First-principles data

Formula	System	Method	Remark	Result
a-InGaZnO₄ model prepared by cooling at 270 K/ps	metal with the most spin at interstitial H (charge 0; with a neutral H atom or a hole on O)	LAK on r2SCAN geometries	a learned potential made the glass; the isotropic part lacks core polarization; such forms are almost never the stable ones; some sites aren't minima in HSE06; most sites ionize in HSE06	isotropic ⁶⁷Zn hyperfine coupling (mean over 8 sites where that is Zn) -33.0 MHz; isotropic ⁶⁷Zn hyperfine coupling (lowest of 8 sites where that is Zn) -63.0 MHz; isotropic ⁶⁷Zn hyperfine coupling (highest of 8 sites where that is Zn) 0.0 MHz; scatter (1σ) of the isotropic ⁶⁷Zn hyperfine coupling (over 8 sites where that is Zn) 26 MHz
non-crystalline In-Zn oxide of metal composition In:Zn = 1:5	Zn atom (neighbours O at 1.96, 1.97, 2.06 and 2.31 Å; H at 1.73 Å; nearest metal Zn at 2.67 Å; 1.73 Å from the defect) at interstitial H (charge 0; as H on metal; nearest metals Zn at 1.7 Å, Zn at 1.7 Å, Zn at 2.6 Å, Zn at 2.8 Å and Zn at 2.9 Å)	LAK on r2SCAN geometries	a learned potential made the glass; the isotropic part lacks core polarization; this form is never the stable one in HSE06	⁶⁷Zn isotropic hf coupling -29.2 MHz; smallest-magnitude principal value of the ⁶⁷Zn hyperfine tensor -13.8 MHz; principal ⁶⁷Zn HFCC (middle in magnitude) -33.1 MHz; largest-magnitude principal component of the zinc-67 hyperfine interaction -40.7 MHz
non-crystalline Ga-Zn oxide of metal composition Ga:Zn = 5:1	Zn atom (neighbours O at 1.96, 1.96, 2.00 and 2.12 Å; H at 1.93 Å; nearest metal Ga at 2.83 Å; 1.93 Å from the defect) at interstitial H (charge 0; as H on metal; nearest metals Zn at 1.9 Å, Ga at 2.2 Å, Ga at 2.8 Å, Ga at 2.9 Å and Ga at 3.0 Å)	DFT (r2SCAN)	a learned potential made the glass; the isotropic part lacks core polarization; this form is never the stable one in HSE06	⁶⁷Zn isotropic hf coupling -36.8 MHz; smallest-magnitude principal value of the ⁶⁷Zn hyperfine tensor -28.6 MHz; principal ⁶⁷Zn HFCC (middle in magnitude) -37.0 MHz; largest-magnitude principal component of the zinc-67 hyperfine interaction -44.8 MHz
amorphous In-Ga-Zn oxide (In:Ga:Zn = 1:3:2)	Zn atom (neighbours O at 1.90, 1.94, 2.02 and 2.15 Å; nearest metal Zn at 2.78 Å; 1.58 Å from the defect) at an O vacancy (charge +1; the missing O was bonded to 2 Ga and 2 Zn; nearest metals Zn at 1.6 Å, Ga at 1.8 Å, Ga at 2.3 Å, Zn at 2.4 Å and Ga at 3.4 Å)	DFT (r2SCAN)	not checked against measurements; a learned potential made the glass; the isotropic part lacks core polarization; this form is never the stable one in HSE06	⁶⁷Zn isotropic hf coupling 51.1 MHz; smallest-magnitude principal value of the ⁶⁷Zn hyperfine tensor 45.1 MHz; principal ⁶⁷Zn HFCC (middle in magnitude) 46.9 MHz; largest-magnitude principal component of the zinc-67 hyperfine interaction 61.4 MHz
amorphous Ga-Zn oxide (Ga:Zn = 1:5)	Zn atom (neighbours O at 1.94, 2.01, 2.05 and 2.11 Å; H at 1.73 Å; nearest metal Zn at 2.84 Å; 1.73 Å from the defect) at interstitial H (charge 0; as H on metal; nearest metals Zn at 1.7 Å, Zn at 1.8 Å, Zn at 3.0 Å, Zn at 3.2 Å and Zn at 3.3 Å)	LAK on r2SCAN geometries	a learned potential made the glass; the isotropic part lacks core polarization; this form is never the stable one in HSE06	⁶⁷Zn isotropic hf coupling -25.4 MHz; smallest-magnitude principal value of the ⁶⁷Zn hyperfine tensor -10.4 MHz; principal ⁶⁷Zn HFCC (middle in magnitude) -21.5 MHz; largest-magnitude principal component of the zinc-67 hyperfine interaction -44.2 MHz
amorphous In-Zn oxide (In:Zn = 1:3)	Zn atom (neighbours O at 1.96, 1.99 and 2.05 Å; H at 1.65 Å; nearest metal Zn at 3.02 Å; 1.65 Å from the defect) at an O vacancy holding one H (charge 0; as H on metal; the missing O was bonded to 2 In and 2 Zn; nearest metals Zn at 2.0 Å, In at 2.1 Å, In at 2.4 Å, Zn at 3.0 Å and Zn at 3.1 Å)	HSE06 on r2SCAN geometries	not checked against measurements; a learned potential made the glass; the isotropic part lacks core polarization; this form is never the stable one in HSE06	⁶⁷Zn isotropic hf coupling 52.0 MHz; smallest-magnitude principal value of the ⁶⁷Zn hyperfine tensor 48.4 MHz; principal ⁶⁷Zn HFCC (middle in magnitude) 49.2 MHz; largest-magnitude principal component of the zinc-67 hyperfine interaction 58.3 MHz
non-crystalline Ga-Zn oxide of metal composition Ga:Zn = 1:2	Zn atom (neighbours O at 1.86, 1.93 and 1.94 Å; nearest metal Ga at 2.84 Å; 2.45 Å from the defect) at an O vacancy (charge +1; the missing O was bonded to 4 Zn; nearest metals Zn at 1.8 Å, Zn at 2.4 Å, Zn at 2.5 Å, Zn at 2.5 Å and Ga at 3.2 Å)	LAK on r2SCAN geometries	not checked against measurements; a learned potential made the glass; the isotropic part lacks core polarization; this form is never the stable one in HSE06	⁶⁷Zn isotropic hf coupling 17.8 MHz; smallest-magnitude principal value of the ⁶⁷Zn hyperfine tensor 15.2 MHz; principal ⁶⁷Zn HFCC (middle in magnitude) 16.0 MHz; largest-magnitude principal component of the zinc-67 hyperfine interaction 22.1 MHz
amorphous oxide with a metal composition of In:Ga:Zn = 2:1:2	Zn atom (neighbours O at 1.97, 2.00, 2.06 and 2.16 Å; H at 1.66 Å; nearest metal Zn at 2.63 Å; 1.66 Å from the defect) at interstitial H (charge 0; as H on metal; nearest metals Zn at 1.7 Å, Ga at 3.0 Å, Zn at 3.4 Å, In at 3.4 Å and In at 3.5 Å)	HSE06 on r2SCAN geometries	a learned potential made the glass; the structure isn't a minimum in HSE06; the isotropic part lacks core polarization; this form is never the stable one in HSE06	⁶⁷Zn isotropic hf coupling 3.7 MHz; smallest-magnitude principal value of the ⁶⁷Zn hyperfine tensor -9.9 MHz; principal ⁶⁷Zn HFCC (middle in magnitude) -12.6 MHz; largest-magnitude principal component of the zinc-67 hyperfine interaction 33.6 MHz